Simulation summary

1. CdZnTe$_{2}$ [P-4m2]: r2SCAN+rVV10 heat of formation -0.51 eV/atom
2. Ta$_{2}$Os$_{5}$Ga$_{2}$ [Cmcm]: DFT (r2SCAN) heat of formation -0.20 eV/atom
3. Tl$_{2}$Nb$_{4}$O$_{11}$ [C2/c]: r2SCAN+rVV10 heat of formation -2.59 eV/atom
4. RuZn3 [P63/mmc]: DFT (r2SCAN) heat of formation -0.14 eV/atom
5. Cu$_{3}$Ga$_{3}$Te$_{4}$Se$_{2}$ [C2]: r2SCAN+rVV10 heat of formation -0.38 eV/atom
6. K$_{3}$Y$_{3}$AgMgGaSe$_{3}$S$_{6}$ [P1]: DFT (r2SCAN) heat of formation -1.73 eV/atom
7. La$_{2}$TeO$_{6}$ [P2$_{1}$]: DFT (r2SCAN) heat of formation -2.71 eV/atom
8. MnFe$_{3}$N$_{4}$ [P-4m2]: DFT (r2SCAN) heat of formation -0.23 eV/atom
9. Na4Rh2As4F [P4/mnc]: r2SCAN+rVV10 heat of formation -0.85 eV/atom
10. Ca$_{4}$Fe$_{14}$O$_{25}$ [C2]: r2SCAN+U heat of formation -1.98 eV/atom
11. SrRuO$_{3}$ [P321]: DFT (r2SCAN) heat of formation -2.00 eV/atom
12. SnMoO$_{4}$ [Pnma]: DFT (r2SCAN) heat of formation -1.85 eV/atom
13. MoCrAl$_{3}$Si [Pc]: DFT-PBEsol heat of formation -0.23 eV/atom
14. Al2VS4 [P-3m1]: r2SCAN+rVV10 heat of formation -1.27 eV/atom
15. Sr$_{2}$Ce$_{2}$O$_{5}$ [Cmcm]: r2SCANh heat of formation -3.38 eV/atom
16. Cu$_{3}$WAsSe$_{3}$ [R3m]: DFT (r2SCAN) heat of formation -0.29 eV/atom
17. L21 Fe$_{2}$MnSi: DFT (r2SCAN) heat of formation -0.18 eV/atom
18. MgPt$_{3}$Al$_{4}$ [R-3m]: DFT (r2SCAN) heat of formation -0.96 eV/atom
19. Ag$_{15}$ZnSiP$_{15}$N$_{32}$ [I-4]: r2SCANh heat of formation -0.23 eV/atom
20. Ca2BeSb2 [I-42d]: r2SCAN+rVV10 heat of formation -0.89 eV/atom
21. Ba24Ir(BO3)8P7 [P3m1]: DFT (r2SCAN) heat of formation -2.44 eV/atom
22. triphylite (LiFePO$_{4}$): hybrid DFT (HSE06) heat of formation -2.27 eV/atom; vs lab value: formation enthalpy = -1616 kJ/mol (triphylite, 298 K)
23. Mg$_{2}$S$_{2}$Cl$_{3}$ [C2]: DFT (r2SCAN) heat of formation -1.55 eV/atom
24. Hf$_{4}$Pb$_{2}$C$_{3}$ [C2/m], non-spin-polarized: DFT (r2SCAN) heat of formation -0.78 eV/atom